With r²SCAN, we obtain for an O atom (bonded to 1 In, 1 Ga and 1 Zn; 2.60 Å from the defect) at an O vacancy holding two H (charge 0; as two H on metals; the missing O was bonded to 2 In and 1 Ga; nearest metals Ga at 1.7 Å, In at 2.0 Å, In at 2.4 Å, Ga at 3.3 Å and Zn at 3.8 Å) in amorphous InGaZnO4 of low density (4.75 g/cm³) (remark: such values missed their lab check; a learned potential made the glass) a ¹⁷O quadrupole coupling constant (C_Q) of 3.83 MHz and a η$_Q$ of 0.22.
With transition-state theory on ωB97M-V//r2SCAN+rVV10, we obtain for the reaction O-H* + SiHCl3 → O-SiHCl2* + HCl (first ligand exchange) on α-cristobalite SiO2(101) with 4.9 single silanols per nm² (1.63 nm² cell) (remark: r2SCAN+rVV10 missed its lab check on barriers) a common logarithm of the rate constant in s⁻¹ for the adsorbed reactant to cross the barrier at 300 °C of 4.6 and a common logarithm of the rate constant in s⁻¹ for the adsorbed reactant to cross the barrier at 400 °C of 5.6.